the aqueous cleavage of the Ge-N bond of GeF3-NH2 (a cluster model of the oxidised surface of a nitride of Ge) by HF with H3O⁺, 3 further explicit waters, etchant at 1 mol/L, its parts already together, associative path by ωB97M-V/SMD//B3LYP-D4 (remark: this method missed its lab check) -> gas-phase electronic part of the Gibbs energy barrier at 25 °C 161.2 kJ/mol, continuum solvation part of the Gibbs energy barrier at 25 °C -59.9 kJ/mol, zero-point part of the Gibbs energy barrier at 25 °C -2.8 kJ/mol, thermal enthalpy part of the Gibbs energy barrier at 25 °C -0.3 kJ/mol, entropic (-TΔS) part of the Gibbs energy barrier at 25 °C -1.1 kJ/mol
splitting of Ge(OH)3-OSiH3 (model cluster for the oxide of SiGe) at its Ge–O bond with OH⁻ as the etchant in aqueous medium, 1 M etchant, 6 more waters treated explicitly, associative channel by ωB97M-V/SMD//B3LYP-D4 (remark: this method missed its lab check) -> gas-phase electronic part of the Gibbs energy barrier at 25 °C 31.9 kJ/mol, continuum solvation part of the Gibbs energy barrier at 25 °C 6.7 kJ/mol, zero-point part of the Gibbs energy barrier at 25 °C -4.0 kJ/mol, thermal enthalpy part of the Gibbs energy barrier at 25 °C -0.4 kJ/mol, entropic (-TΔS) part of the Gibbs energy barrier at 25 °C -1.4 kJ/mol
cleavage of the Si-C bond in SiF3-C2H5 by aqueous OH⁻, a cluster model for as-deposited and plasma-treated low-k dielectrics, 1 M etchant, 3 more waters treated explicitly, associative channel by ωB97M-V/SMD//B3LYP-D4 (remark: this method missed its lab check) -> gas-phase electronic part of the Gibbs energy barrier at 25 °C 154.2 kJ/mol, continuum solvation part of the Gibbs energy barrier at 25 °C -11.8 kJ/mol, zero-point part of the Gibbs energy barrier at 25 °C -9.2 kJ/mol, thermal enthalpy part of the Gibbs energy barrier at 25 °C -5.0 kJ/mol, entropic (-TΔS) part of the Gibbs energy barrier at 25 °C 12.9 kJ/mol
aq. HO2⁻ oxidation of Ge(OH)2F-SiH3 (Ge-Si bond, cluster model for SiGe), extra explicit H2O: 3, etchant: 1 mol/L, reaction type: multistep oxidation by ωB97M-V/SMD//B3LYP-D4 (remark: this method missed its lab check; another path, with a much lower barrier, may be taken instead; ωB97M-V's barriers for Ge and SiGe are far above those from measured etch rates) -> gas-phase electronic part of the Gibbs energy barrier at 25 °C 29.3 kJ/mol, continuum solvation part of the Gibbs energy barrier at 25 °C 9.2 kJ/mol, zero-point part of the Gibbs energy barrier at 25 °C -1.8 kJ/mol, thermal enthalpy part of the Gibbs energy barrier at 25 °C -3.5 kJ/mol, entropic (-TΔS) part of the Gibbs energy barrier at 25 °C 6.3 kJ/mol
the aqueous cleavage of the Si-O bond of Si(CH3)2-O in the ring Si(CH3)2O(SiH2O)3 (a cluster model of a low-k organosilicate) by HF, 3 further explicit waters, etchant at 1 mol/L, associative path by ωB97M-V/SMD//B3LYP-D4 (remark: this method missed its lab check) -> gas-phase electronic part of the Gibbs energy barrier at 25 °C 41.3 kJ/mol, continuum solvation part of the Gibbs energy barrier at 25 °C -18.6 kJ/mol, zero-point part of the Gibbs energy barrier at 25 °C 14.8 kJ/mol, thermal enthalpy part of the Gibbs energy barrier at 25 °C -2.2 kJ/mol, entropic (-TΔS) part of the Gibbs energy barrier at 25 °C 60.0 kJ/mol
NH2O⁻-induced Ge–Ge cleavage of Ge(GeH3)2(OH)-GeH3 in water (cluster model for Ge), 1 M etchant, 3 more waters treated explicitly, associative channel by ωB97M-V/SMD//B3LYP-D4 (remark: this method missed its lab check; ωB97M-V's barriers for Ge and SiGe are far above those from measured etch rates) -> gas-phase electronic part of the Gibbs energy barrier at 25 °C -39.1 kJ/mol, continuum solvation part of the Gibbs energy barrier at 25 °C 68.4 kJ/mol, zero-point part of the Gibbs energy barrier at 25 °C -5.0 kJ/mol, thermal enthalpy part of the Gibbs energy barrier at 25 °C 0.4 kJ/mol, entropic (-TΔS) part of the Gibbs energy barrier at 25 °C 54.1 kJ/mol
the aqueous oxidation of the Si-Si bond of SiH2(OH)-SiH3 (a cluster model of silicon) by H2SO5, 3 further explicit waters, etchant at 1 mol/L, its parts already together, multistep oxidation by ωB97M-V/SMD//B3LYP-D4 (remark: this method missed its lab check) -> gas-phase electronic part of the Gibbs energy barrier at 25 °C 118.3 kJ/mol, continuum solvation part of the Gibbs energy barrier at 25 °C -81.6 kJ/mol, zero-point part of the Gibbs energy barrier at 25 °C 1.9 kJ/mol, thermal enthalpy part of the Gibbs energy barrier at 25 °C 1.5 kJ/mol, entropic (-TΔS) part of the Gibbs energy barrier at 25 °C 46.6 kJ/mol
aqueous oxidation of the Si-B bond of SiH2(OH)-BH3⁻ (a cluster model of boron-doped silicon) by H2O2 with HCl, +3 explicit H2O, [preassociated etchant] = 1 M, one-step oxidation by ωB97M-V/SMD//B3LYP-D4 (remark: this method missed its lab check; another of the molecules may react from a side branch more easily; a lower path may exist) -> gas-phase electronic part of the Gibbs energy barrier at 25 °C 142.0 kJ/mol, continuum solvation part of the Gibbs energy barrier at 25 °C -20.4 kJ/mol, zero-point part of the Gibbs energy barrier at 25 °C -8.9 kJ/mol, thermal enthalpy part of the Gibbs energy barrier at 25 °C -3.0 kJ/mol, entropic (-TΔS) part of the Gibbs energy barrier at 25 °C 8.6 kJ/mol